DFT results

When AuSbSe$_{2}$ in P3m1 is calculated with PBEsol+D3(BJ) (remark: doubtful: it includes the strain energy of another functional's geometry), the E$_{form}$ is 0.17 eV atom⁻¹.
We ran LDA on VWS₃Se in P3m1 (remark: doubtful: it includes the strain energy of another functional's geometry) and found that its E$_{form}$ is -0.95 eV atom⁻¹.